First-principles data

As2 Fe10 Ga1 Ge2 K1 (Pm) by DFT-r2SCAN -> heat of formation -0.06 eV/atom
Sc2HfGe4Se9 (P-1), (011) surface by r2SCAN+rVV10 -> VBM depth below vacuum 5.15 eV